Computed values

| Compound | System | Method | Remark | Result |
|---|---|---|---|---|
| α-cristobalite SiO2(101) with 4.9 single silanols per nm² | etch step (*O)3SiBr + HCl(g) → (*O)3SiCl + HBr(g) (HCl replacing Br), 1.63 nm² cell | transition-state theory on RPBE//r²SCAN+rVV10 | r2SCAN+rVV10 missed its lab check on barriers | log10(r/s⁻¹) for barrier crossing per vacant site from the gas at 1 Torr and 25 °C -28.6; log10(r/s⁻¹) for barrier crossing per vacant site from the gas at 1 Torr and 250 °C -15.3; log10(r/s⁻¹) for barrier crossing per vacant site from the gas at 1 Torr and 600 °C -8.1 |
| Si(100)-2×1 with the dangling bond of every dimer atom saturated by one H | etch step (*Si)2(*SiH)SiBr + HF(g) → (*Si)2SiBrF + *SiH2 (HF breaking the Si-Si dimer bond), lateral cell size: 1.18 nm² | transition-state theory on HSE06-D3(BJ)//r²SCAN+rVV10 | r2SCAN+rVV10 missed its lab check on barriers | log10(r/s⁻¹) for barrier crossing per vacant site from the gas at 1 Torr and 25 °C -21.8; log10(r/s⁻¹) for barrier crossing per vacant site from the gas at 1 Torr and 250 °C -11.1; log10(r/s⁻¹) for barrier crossing per vacant site from the gas at 1 Torr and 600 °C -5.3; common logarithm of the rate coefficient in s⁻¹ for crossing the barrier from the adsorbed state at 25 °C -16.7; common logarithm of the rate coefficient in s⁻¹ for crossing the barrier from the adsorbed state at 250 °C -4.2; common logarithm of the rate coefficient in s⁻¹ for crossing the barrier from the adsorbed state at 600 °C 2.4 |
| otherwise H-covered Si0.5Ge0.5(001)-2×1, strained to the lattice of Si (−2.0%) | reaction Ge2H6(g) → GeH3* + GeH3* (dissociative adsorption; GeH3 goes to the Si atom and GeH3 to the Ge atom) at the two atoms of one dimer (bare Si and bare Ge), 2.36 nm² cell | transition-state theory on RPBE//r²SCAN+rVV10 | r2SCAN+rVV10 missed its lab check on barriers; a lower path may exist; one random arrangement of the alloy | log10(rate/s⁻¹) per free site from the gas at 1 Torr, 400 °C -4.8; log10(rate/s⁻¹) per free site from the gas at 1 Torr, 600 °C -3.3; log10(rate/s⁻¹) per free site from the gas at 1 Torr, 800 °C -2.2; log10(rate/s⁻¹) per free site from the gas at 1 Torr, 1000 °C -1.5 |